{"formula": "IrKSi", "sg": "P4/nmm, #129", "xc": "r²SCAN, from the Fermi surface", "mean plasma frequency in r2SCAN [eV]": 2.23}
{"formula": "ZrTe₂", "sg": "P3̄m1, #164", "xc": "r²SCAN, from the Fermi surface", "mean plasma frequency in r2SCAN [eV]": 2.33}
{"formula": "OsBaSi", "sg": "P4/nmm, #129", "xc": "r²SCAN, from the Fermi surface", "mean plasma frequency in r2SCAN [eV]": 2.28}